crystal	space group	case	theory	remark	result
alpha-cristobalite SiO2 (101) surface carrying 4.9 × 10¹⁴ single silanols/cm²	-	band of the skeletal bend at CH bonded to two C and O (mixed with the skeletal bend at Al bonded to C and three O; rock of CH3 bonded to C; one mode per cell) at the reacting site after the step O-SiMe3* + AlMe2(OiPr) → O-AlMe(OiPr)* + SiMe4 (earlier: SiMe3(NMe2) binds at O-H and loses NMe2 as HNMe2), 1.6 nm² cell	DFT-PBEsol	such values missed their lab check in r2SCAN+rVV10; the product may have lower forms	harmonic frequency 419 1/cm
amorphous InGaZnO4 with 6.9 OH per nm²	-	band of the Ga-O stretch of OH bonded to Ga and In (one mode per cell) at the reacting site before the step O-GaMe2* + H2O → O-GaMe(OH)* + CH4 (earlier: GaMe3 binds at O-H and loses Me as CH4), 1.2 nm² cell	rev-vdW-DF2	such values missed their lab check in r2SCAN+rVV10; one small patch, and a learned potential made the glass; less sure, as it couples to atoms that were held	harmonic frequency 522 1/cm
2H-WSe2	-	defect pair of N incorporated on the Se sublattice and Re incorporated on the W sublattice, 2H polytype, at the measured lattice, charge 0, Cs symmetry, local vibrational mode: the 3rd highest of 4, mainly a stretch of Re-N	hybrid DFT (HSE06)	-	harmonic vibrational frequency 564 1/cm
GaN(0001) with Ga on-top site coverages θ(OH) = 0.75 and θ(H2O) = 0.25	-	band of the O-H stretch of OH bonded to Ga (2 modes per cell), 1.0 nm² cell	DFT-PBEsol	the slab has an unscreened polarization field; another conformer than in r2SCAN+rVV10	harmonic vibrational frequency (intensity-weighted average) 3658 1/cm
Rh(111) (clean)	-	gain peak (mostly the O-H stretch of OH bonded to three Rh) in the infrared difference spectrum (after less before, reacting groups only, field normal to the surface, 20 cm-1 line width) of the step H2O → OH* + H* (H2O dissociates at a bond to H), 1.0 nm² cell	r²SCAN+rVV10	such values missed their lab check in r2SCAN+rVV10; the product may have lower forms	harmonic frequency 3749 1/cm
otherwise H-passivated Si(001)-(2×1) surface	-	band of the antisymmetric Ge-H stretch of GeH3 bonded to Si (2 modes per cell) at the reacting site after the step Ge2H6(g) → GeH3* + GeH3* (at the two atoms of one dimer (bare Si and bare Sn)), 2.4 nm² cell	r²SCAN+rVV10	the product may have lower forms	harmonic vibrational frequency (intensity-weighted average) 2131 1/cm; anharmonic wavenumber estimated from a Morse potential 2054 1/cm; ν̃_harm with H replaced by ²H 1519 1/cm
cubic In2O3	-	defect pair of Al incorporated on the In sublattice and N incorporated on the O sublattice, charge 0, C1 symmetry, local vibrational mode: the 2nd highest of 3, in a phonon gap	RPBE at r²SCAN's lattice	its lab check passed, but had no case like this	harmonic vibrational frequency 277 1/cm
hydroxylated (-111) face of monoclinic-phase HfO2 with singly coordinated OH at 2.3 nm⁻² and bridging OH at 2.3 nm⁻²	-	band of the rock of CH3 bonded to S (2 modes per cell) at the reacting site after the step OH* + MeSO3H → O3SMe* + H2O, 1.3 nm² cell	r²SCAN+rVV10	such values missed their lab check in r2SCAN+rVV10; the product may have lower forms	harmonic vibrational frequency (intensity-weighted average) 980 1/cm; ν̃_harm with H replaced by ²H 792 1/cm
4H-SiC(0001):OH (1 OH per top Si)	-	band of the rock of CH3 bonded to Si (mixed with the antisymmetric Si-C stretch of CH3 bonded to Si; Si-C stretch of CH3 bonded to Si; the 3rd highest in wavenumber of 3 such; 2 modes per cell) at the reacting site after the step O-H* + SiMe3(NMe2) → O-SiMe3* + HNMe2, 1.0 nm² cell	DFT-PBEsol	an idealized termination; the product may have lower forms	harmonic vibrational frequency (intensity-weighted average) 646 1/cm
diamond-cubic Ge	-	defect pair of a substitutional Al impurity and the F interstitial, at the measured lattice, charge 0, C1 but nearly Cs symmetry, local vibrational mode: the 3rd highest of 4, an asymmetric Ge-Al-Ge stretch	DFT (r2SCAN)	the cell may be too small	harmonic vibrational frequency 404 1/cm; harmonic wavenumber for a supercell of 64 lattice sites with single-k-point sampling 398 1/cm
zinc-blende InP	F-43m	P on In's site next to P on In's site, charge +2, Cs symmetry, local vibrational mode: the 7th highest of 12 found about its light atoms, mostly of atoms other than the defect's P and P, in a phonon gap	DFT (r2SCAN)	its lab check passed, but had no case like this; the defect has a further local mode, which wasn't calculated; further local modes may be missing; may depend on the cell's size and k-points	harmonic vibrational frequency 264 1/cm
β-Si3N4(0001) with 6.0 NH2 and 6.0 NH per nm²	-	band of the Hf-N stretch of NH2 bonded to Hf (mixed with the rock of NH2 bonded to Hf and Si; one mode per cell) at the reacting site after the step N-HfCl3* + NH3 → N-HfCl2(NH2)* + HCl (earlier: HfCl4 binds at N-H and loses Cl as HCl), 1.5 nm² cell	r²SCAN+rVV10	such values missed their lab check in r2SCAN+rVV10; the product may have lower forms; less sure, as it couples to atoms that were held	harmonic frequency 505 1/cm
Ir(111) (clean)	-	band of the Ir-H stretch of IrH bonded to 9 Ir and Si (one mode per cell) at the reacting site after the step SiH2Cl* → SiH2* + Cl* (earlier: SiH2Cl2 dissociates at its bond to Cl), 1.0 nm² cell	rev-vdW-DF2	such values missed their lab check in r2SCAN+rVV10; one H had left the Si atom beforehand, which the equation doesn't show; the product may have lower forms	harmonic frequency 2096 1/cm
alpha-Al2O3	R-3c	defect pair of C incorporated on the Al sublattice and C incorporated on the O sublattice, charge 0, C1 symmetry, local vibrational mode: the highest of 3, shared by the defect's C and C	HSE06 at r²SCAN's lattice	its lab check passed, but had no case like this	harmonic vibrational frequency 1543 1/cm
zinc-blende GaSb	F-43m	Be on Ga's site next to a vacancy of Sb, charge 0, Cs symmetry, local vibrational mode: the 2nd highest of 3, mainly a stretch of Sb-Be	RPBE at r²SCAN's lattice	-	harmonic wavenumber for a supercell of 64 lattice sites with single-k-point sampling 532 1/cm
hexagonal La2O3	P-3m1	defect pair of an O-site vacancy and the H interstitial, charge +1, at a 6-fold site of O, D3d symmetry, local vibrational mode: the highest of 2	HSE06 at r²SCAN's lattice	the H fills the vacancy	harmonic wavenumber for a supercell of 70 lattice sites with single-k-point sampling 776 1/cm
MgO (magnesium oxide)	Fm-3m	defect pair of N incorporated on the O sublattice and the H interstitial, charge +1, Cs but nearly C3v symmetry, local vibrational mode: the highest of 3, mainly a stretch of N-H	PBEsol at r²SCAN's lattice	-	harmonic vibrational frequency 3183 1/cm
rutile SnO2	-	defect pair of N incorporated on the O sublattice and Ta incorporated on the Sn sublattice, charge 0, Cs symmetry, local vibrational mode: the only one	DFT (r2SCAN)	its lab check passed, but had no case like this	harmonic vibrational frequency 904 1/cm; harmonic vibrational frequency with the defect's ¹⁴N replaced by ¹⁵N 880 1/cm; harmonic frequency with ¹⁸O substituted for ¹⁶O at a nearby O site 901 1/cm
bare Mo(110)	-	band of the W-F stretch of F bonded to W (one mode per cell) at the reacting site after the step WF6 → WF5* + F*, 1.1 nm² cell	r²SCAN+rVV10	such values missed their lab check in r2SCAN+rVV10; the product may have lower forms	harmonic frequency 620 1/cm
anatase TiO2	I41/amd	defect pair of Mg incorporated on the Ti sublattice and the H interstitial, charge -1, C1 but nearly Cs symmetry, local vibrational mode: the highest of 2, mainly a stretch of O-H	HSE06 at r²SCAN's lattice	-	harmonic vibrational frequency 3684 1/cm
AlN(10-10), with one NH2 on each top Al and one H on each top N	-	band of the rock of NH2 bonded to Al (6 modes per cell) at the reacting site before the step N-H* + MoO2Cl2 → N-MoO2Cl* + HCl, 0.9 nm² cell	r²SCAN+rVV10	-	harmonic vibrational frequency (intensity-weighted average) 730 1/cm; ν̃_harm with H replaced by ²H 545 1/cm
zinc-blende GaAs	F-43m	C on As's site next to interstitial Li, charge 0, C3v symmetry, local vibrational mode: the highest of 4, mainly a stretch of Ga-C	PBEsol at r²SCAN's lattice	-	harmonic wavenumber for a supercell of 64 lattice sites with single-k-point sampling 519 1/cm
Ru(0001) (clean)	-	band of the rock of CH3 bonded to C (mixed with the twist of CH2 bonded to C and Zn; wag of CH2 bonded to C and Zn; the 4th highest in wavenumber of 4 such; 2 modes per cell) at the reacting site after the step ZnEt2 → ZnEt* + Et*, 1.0 nm² cell	rev-vdW-DF2	such values missed their lab check in r2SCAN+rVV10; the product may have lower forms	harmonic vibrational frequency (intensity-weighted average) 910 1/cm
Si2N2O	Cmc21	defect pair of Al incorporated on the Si sublattice and an O-site vacancy, charge -1, C1 symmetry, local vibrational mode: the 2nd highest of 2, mostly of atoms other than the defect's Al, in a phonon gap	RPBE at r²SCAN's lattice	its lab check passed, but had no case like this	harmonic vibrational frequency 839 1/cm